{"formula": "tetragonal Ag9Zn2Al", "sg": "P4/mmm", "case": "neutral V_Ag (site 1 of 4), 24-atom simulation cell, with respect to the elemental phases", "xc": "HSE06 hybrid DFT", "remark": "doubtful: it includes the strain energy of another functional's geometry", "energy of formation [eV]": 0.62}